| crystal | case | functional | remark | result |
|---|---|---|---|---|
| wurtzite AlN with Ca on 25% of the cation sites and Zr on 25% of the cation sites | stress-free, one quasi-random Al24Ca12Zr12N48 cell, uniform polarization reversal through the layered hexagonal structure | r2SCAN meta-GGA | the same calculation in r2SCAN+rVV10 missed its lab check; real films switch at far lower fields | intrinsic coercive field from the path's steepest slope (forward) 14.0 MV/cm; intrinsic coercive field from the path's steepest slope (backward) 13.5 MV/cm |
| AlN(10-10) with all Al on-top sites singly occupied by NH2 and all N on-top sites by H | band of the bend of NH bonded to three Al (the 3rd highest in wavenumber of 3 such; 2 modes per cell) at the reacting site after the step N-H* + HfCl4 → N-HfCl3* + HCl, cell covering 0.9 square nanometres | r²SCAN+rVV10 | noisy force constants; the product may have lower forms | harmonic wavenumber of the band's lowest mode 923 cm-1; harmonic wavenumber of the band's highest mode 955 cm-1; harmonic wavenumber (as seen by a field normal to the surface) 940 cm-1; harmonic wavenumber (as seen by a field parallel to the surface) 930 cm-1 |